formula; symmetry; functional; remark; magnetization M [μB per atom]; expt.
hexagonal Sc3In; P63/mmc; r2SCAN0; -; 0.48; saturation moment per atom = 0.038 μB (approximate)
γ′-Fe4N; Pm-3m; r²SCAN; -; 2.18; saturation moment per atom = 1.78 μB
rocksalt uranium(II) oxide; -; BEEF-vdW; -; 1.11; -
Ba₃Gd₂P₄S₁₆; No. 60; PBE+D3; in its own antiferromagnetic order; 0.00; -